{"compound": "the intermediate in the aqueous oxidation of the Ge-Ge bond of Ge(OH)F2-GeH3 (a cluster model of germanium) by HO2⁻", "system": "3 further explicit waters, etchant at 1 mol/L, multistep oxidation; at this point: with the bond broken and nothing in its place", "method": "B3LYP-D4/C-PCM", "Ge–Ge_LG distance (LG: leaving group) [Å]": 5.669}
{"compound": "Ge(GeH3)(OH)F-GeH3 in water", "system": "prior to attack on the bond marked by the dash", "method": "B3LYP-D4/C-PCM", "Ge–Ge_LG distance (LG: leaving group) [Å]": 2.445}